When an isolated In adatom on F-terminated TiN(111) (a full F monolayer in place of the next N layer) is calculated with r2SCAN+rVV10 (remark: an idealized termination), the minimum adatom–F distance in the ground-state adsorption geometry is 2.46 Å, the height h at the preferred adsorption site, above the top atom of the clean surface is 1.97 Å, the Bader charge at the lowest-energy site is 0.88 e and the magnitude of the Hirshfeld atomic spin population N↑ − N↓ of the adatom at the minimum-energy site is 0.00 μ_B.